First-principles data

Q: What does one-shot HSE06 on r2SCAN+rVV10 orbitals and geometries give for a free-standing (001) film of 6 cation layers cut from polar orthorhombic (Pca21) HfO2 (polar axis c, 1×2 cell, with 1 × (F⁻ added on the positive face and O replaced by F on the negative face) per 52 Å² cell) (remark: not checked against measurements)?
A: The parent bulk phase energy with the monoclinic (P21/c) bulk set to zero is 71.9 meV per cation.

Q: What does ωB97M-V//ωB97X-D3(BJ) give for the gas-phase dissociation TiH2Cl⁻ → TiHCl + H⁻ (remark: not checked against measurements)?
A: The dissociation energy at 0 K is 3.34 eV.

Task: estimate the r2SCAN ΔSCF on r2SCAN+rVV10 geometries result for an O atom (in C5O5W; bonded to C, and to 2 Mo of the surface) of the adsorbed product of the step W(CO)6 → W(CO)5* + CO* on clean Mo(110) surface (areal coverage of 0.89 per square nanometer) (remark: its lab check passed, but had no case like this; the product may have lower forms).
Answer: O 1s core-electron binding energy (CEBE) from EF on a scale anchored to one measured line 531.25 eV

Task: estimate the PBE0-D3(BJ)//ωB97X-D3(BJ) result for the Cl⁻ + SiCl2(O2CH)⁺ ion-pair channel of gas-phase SiCl3(O2CH) under electron impact (remark: not checked against measurements).
Answer: 0 K thermochemical threshold energy 7.89 eV

Q: What does RPBE//rev-vdW-DF2 give for CCN adsorbed on Ru(10-15) (remark: the same calculation in rev-vdW-DF2 missed its lab check)?
A: The formation energy (gas-phase references: CH4, NH3, H2) is 3.58 eV.

Q: What does RPBE give for the P_Se-H_i complex in 2H-tungsten diselenide (2H polytype, at the measured lattice, charge 0, C3v symmetry, local vibrational mode: the 2nd highest of 4, a bend or wag of H across its bond to P, 2-fold degenerate)?
A: The harmonic vibrational wavenumber is 623 cm-1.

Task: estimate the PBEsol ΔSCF on r2SCAN geometries result for Al on Si's site next to F on O's site in alpha-quartz SiO2 [P3221] (charge 0, atom: F with 1 Si at 1.66 Å and 1 Al at 1.89 Å, part of the defect) (remark: such values missed their lab check, which had only other elements).
Answer: F 1s core-level shift with respect to F_O in the +1 charge state -1.62 eV

Task: estimate the RPBE on rescaled r2SCAN geometries result for one nitrogen atom captured by a single vacancy in zirconium [No. 194] (N at a site neighboring 5 Zr) (remark: not checked against measurements; a site further from the vacancy may bind it more).
Answer: vacancy trapping energy of interstitial nitrogen neglecting zero-point energy (positive when trapping is favorable) -0.45 eV and N–vacancy binding energy (relative to interstitial N, positive for attraction, with r2SCAN ZPE correction) -0.44 eV

Task: estimate the rev-vdW-DF2 on r2SCAN+rVV10 geometries result for one Bi atom on free-standing monolayer h-BN with a six-atom hole (one ring) whose 6 rim atoms each carry one H (remark: the same calculation in r2SCAN+rVV10 missed its lab check).
Answer: depth of the deepest binding site below the free-atom energy (positive if bound) 0.21 eV, transition-state energy relative to the isolated atom, for passage through the sheet 1.52 eV, ΔE at the most stable site, relative to an adatom on the defect-free sheet -0.03 eV and energy relative to an adatom on the pristine sheet at the transition state for passing through 1.70 eV

Q: What does CCSD(T)//PBE0-D3(BJ) give for the gas-phase reaction Al(NMe2)(OH)2 → Al(OH)2 + NMe2 (remark: not checked against measurements)?
A: The bond-breaking enthalpy at 298 K is 390.7 kJ/mol.

Task: estimate the ωB97M-V//ωB97X-D3(BJ) result for the reaction ReOCl3⁺(g) → ReCl3(g) + O⁺(g) (remark: not checked against measurements).
Answer: dissociation energy at 0 K 10.91 eV

Q: What does PBEsol on HSE06 geometries give for the point defect v_Al in corundum (alumina) (charge -2, spin 1/2, about C1 symmetry, nucleus: Al with 6 O at 1.84 to 1.99 Å, 1.99 Å from the atom with the most spin)?
A: The quadrupole coupling constant CQ(²⁷Al) is 3.32 MHz and the spin density integrated over the atom's Voronoi cell is -0.004 electrons.

Task: estimate the PBEsol result for Nd/Ta co-substituted rutile TiO2 (1 Nd and 1 Ta per 8 f.u., each replacing one Ti) (most stable arrangement identified, P1 cell fully relaxed at 0 GPa) (remark: not checked against measurements; functionals give different forms of the rutile cell).
Answer: lowest non-acoustic phonon frequency at the gamma point (24-atom cell, LO-TO splitting omitted) 60 cm-1 and highest zone-centre optical phonon frequency in the 24-atom cell without LO-TO splitting 866 cm-1

Q: What does RPBE//rev-vdW-DF2 give for Al(C2H5)F2(ads) → Al(C2H5)F(ads) + F(ads) on Al-terminated RuAl(100) (remark: this method puts whole depositions too far uphill)?
A: The ΔE of reaction with adsorbates at infinite separation is 0.66 eV.

Q: What does r2SCAN+rVV10 give for a Si atom (in Cl3Si; bonded to 3 Cl, and to F of the surface) of reacted SiCl4 (split into Cl3Si (on F) and Cl (on Al)) on AlN(0001), with three F for every four top Al atoms (coverage 1.00 per nm²) (remark: the slab has an unscreened polarization field; other products may be lower)?
A: The smallest bonded Si–Cl distance is 1.98 Å, the longest Si–Cl bond length is 2.04 Å, the length of the Si-F bond to the substrate is 1.66 Å and the z coordinate relative to the highest non-hydrogen atom of the slab without adsorbate is 1.5 Å.

Task: estimate the LAK + Landauer transport result for the Ag-doped Σ7 (321)[-111] symmetric tilt grain boundary of fcc Cu (substitutional (Cu replaced), solute loading 1.05 atoms per nm²) (remark: the same calculation in r2SCAN missed its lab check on pure metals' clean boundaries; may not be converged).
Answer: solute-induced increase in specific grain boundary resistance 0 fΩ m², specific resistance 0.162 fΩ m², average reflection probability R 15.6 % and Landauer conductance per unit cross-sectional area 0.9634 ×10¹⁵ S/m²

Q: What does PBEsol give for Hf-doped wurtzite Al0.67Sc0.33N with Hf on 12.5% of cation sites and charge-compensating vacancies on 4.17% of cation sites (fully relaxed Al24Sc16Hf6N48 supercell, one special quasi-random structure)?
A: The κ⊥ (static, perpendicular to c, fixed strain) is 10.84 and the static k value along c at fixed strain is 22.42.

Task: estimate the RPBE on rescaled r2SCAN geometries result for the point defect O_i in tantalum carbide [No. 225] (most favorable site, O 1-fold coordinated to C, μ_O referenced to H2O consumed and H2 formed) (remark: not checked against measurements).
Answer: energy of solution ΔE_sol (ZPE not included) 4.87 eV and dissolution energy with r2SCAN zero-point correction 4.69 eV

Task: estimate the LDA result for anatase TiO2 with 1 Ba for Ti and 1 O vacancy in 12 formula units (lowest arrangement found, stress-free, space group P1, the ideal anatase cell's axes a ≤ b, single domain at 0 K and fixed strain) (remark: the same calculation in r2SCAN+rVV10 missed its lab check; the anatase cell is partly reconstructed; the cell is polar, so this may be a frozen ferroelectric's response).
Answer: smallest eigenvalue of the static dielectric tensor 26.3, middle eigenvalue of ε_static 39.1 and largest principal component of the total (electronic + ionic) static dielectric tensor 41.1

Task: estimate the PBE0-D3(BJ) result for the gas-phase reaction Cu3I3 → 3 CuI (remark: not checked against measurements).
Answer: ΔH_diss(298 K) 510.6 kJ/mol and ΔrS at 298 K, 1 bar 309 J/(mol K)

Q: What does ωB97X-D3(BJ) give for gaseous MoCl3(NCMe)⁺ (triplet, cation of: (acetonitrile)trichloromolybdenum)?
A: The ZPE correction is 1.405 eV.

Q: What does HSE06 on r2SCAN geometries give for a Zn atom (bonded to 3 O; to 4 O without the defect; 2.50 Å from the defect) at an O vacancy (charge 0; the missing O was bonded to 2 In, 1 Ga and 1 Zn; nearest metals Ga at 1.4 Å, In at 2.0 Å, Zn at 2.5 Å, In at 2.7 Å and Zn at 3.2 Å) in amorphous InGaZnO4 (remark: such values missed their lab check; a learned potential made the glass)?
A: The electric quadrupole interaction constant C_Q(⁶⁷Zn) is 46.7 MHz.

Task: estimate the LAK ΔSCF on r2SCAN geometries result for an O atom (neighbours Ga at 1.89 Å (which has 5 O), Ga at 1.92 Å (4 O), In at 2.26 Å (6 O), In at 2.26 Å (5 O)) in amorphous In-Ga oxide (In:Ga = 1:1) (defect-free, quenched sample 4) (remark: not checked against measurements; a learned potential made the glass).
Answer: EB(O 1s) − ⟨EB(O 1s, defect-free film)⟩ 0.81 eV

Q: What does r2SCAN give for polar orthorhombic (Pca21) HfO2 with Gd on 6.25% of the cation sites, Si on 3.12% of the cation sites and compensating vacancies on 1.56% of the O sites (stress-free, one quasi-random Hf29Gd2SiO63 cell, uniform polarization reversal with the polar and spacer layers swapping roles) (remark: the same calculation in r2SCAN+rVV10 missed its lab check; includes an atom's hop to another site; another path to the same state is lower; real films switch at far lower fields)?
A: The intrinsic coercive field for forward switching, from the steepest slope of the energy path is 14.0 MV/cm and the backward-switching intrinsic Ec, from the steepest gradient of the energy–polarization path is 9.8 MV/cm.